Computed values

We ran r2SCAN on Ta4FeSi (2 0 1) (P4/mcc) and found that its work function is 4.07 eV.
When Mo3Ge2Si4 (Fmmm) (compare: mixture) is calculated with RPBE, the RPBE equilibrium volume is 14.37 A^3/atom and the ΔE_f (RPBE) is -0.317 eV per atom.